## MgB2C2 [Cmce]
r2SCAN shifted to the HSE06 gap results
computed energy difference ΔE (absorption onset minus band gap): 0.32 eV
photon energy hν at the 10 per micron onset of direct absorption: 2.37 eV
direct absorption coefficient at 589 nm: 0.031 per μm
ideal solar cell efficiency η (thickness L = 0.5 μm, direct absorption): 15.5 %

## BaCm2O4 [Pnma]
r²SCAN results
formation energy per atom: -3.32 eV per atom